Compound & Space group & Case & Functional & Remark & Electron band mass [m_e] \\
\hline
Sc2Sn2O7 & Fd-3m & - & PBEsol & - & 0.39 \\
Sc4N2Se3 & C2/m & - & BEEF-vdW & - & 0.82 \\
AuInS2 & P42/m & +0.5% biaxial strain in the (001) plane & MGGAC & - & 1.53 \\
monoclinic Pb$_{2}$Ti$_{4}$O$_{9}$F$_{2}$ & C2/m, no. 12 & - & r²SCAN & - & 1.78 \\
cubic perovskite NaTaO$_{3}$ & - & - & TASK & doubtful & 0.44 \\
triclinic C$_{22}$H$_{12}$Se$_{4}$ & P$\bar{1}$, no. 2 & - & rev-vdW-DF2 & - & 1.99 \\
triclinic C$_{18}$H$_{12}$N$_{4}$ & P$\bar{1}$, no. 2 & 1 GPa & rVV10 & - & 0.98 \\
monoclinic Al$_{2}$SnGeO$_{7}$ & Cm, no. 8 & - & SG4 & - & 0.34 \\
rhombohedral RbSbSeTe & R3m, no. 160 & - & r²SCAN & - & 0.17 \\
CdZn3S2Se2 & Cmm2 & - & HLE17 & - & 0.19 \\
C18H10Cl2O2S2 & P-1 & -1.2% uniaxial strain along [100] & HISS & doubtful & 5.16 \\
monoclinic C$_{31}$H$_{19}$N$_{3}$ & Cc, no. 9 & 1.5 GPa & rVV10 & - & 4.80 \\